compound & system & functional & remark & result \\
\hline
RuO$_{2}$/AlN/RuO$_{2}$ stack in short circuit ((0001)-oriented wurtzite film, O-terminated (101) electrodes) & 8 cation planes thick, rutile RuO2 strained to fit the film, single domain, polarized from bottom to top, with one N vacancy in the outermost layer at the bottom interface, one per 50 Å², neutral cell & r²SCAN+rVV10 & not checked against measurements; an electrode reconstructed; the defect may be spread over several sites & uncorrected E$_{form}$ per vacancy with μ set by N$_{2}$ at 0 K -1.50 eV; number of electrons donated by the defect to the bottom electrode's own atoms (Bader analysis) -0.03; number of electrons accepted from the defect by the atoms of the top electrode itself, from Bader charge analysis 0.02 \\
short-circuited Ir/o-Hf$_{0.5}$Zr$_{0.5}$O$_{2}$/Ir heterostructure (polar Pca2_1 phase, all layers (111)-oriented) & 6 cation planes thick, ordered alloy, fcc Ir strained to fit the film, abrupt single-domain model, polarization counted from cubic fluorite, polarized from bottom to top, with one O vacancy in the outermost layer at the top interface, one per 45 Å², neutral cell & PBEsol on r²SCAN+rVV10 geometries & not checked against measurements & uncorrected E$_{form}$ per vacancy with μ set by O$_{2}$ at 0 K 3.13 eV \\